Simulation summary

formula  space group  case  functional  result
NiCoLa₂O₆  #148  -  mBEEF  total magnetic moment per atom 0.30 Bohr magnetons per atom
Sn₂CdCaO₆  #44  fixed CaMgSn₂O₆ cell  DFT (PBEsol)  lowest optical-branch frequency at the BZ center (negative for an imaginary mode) 26.23 1/cm; mean electronic dielectric constant ε∞ 4.638; isotropically averaged refractive index n(λ → ∞) 2.154